Al₂Zn₂La in I4/mmm, (110)-oriented surface / r2SCAN meta-GGA / workfunction: 3.75 eV
β-molybdenum monoboride in Cmcm, (130)-oriented surface / r2SCAN+rVV10 / workfunction: 4.80 eV